First-principles data

crystal; symmetry; functional; result
tetragonal F8Li2NbSr; I-4; r²SCAN; magnetisation 0.081 T
hexagonal ordered In0.25Ga0.75Se; P63mc; r2SCAN+rVV10; distance to the next valence band 0.30 eV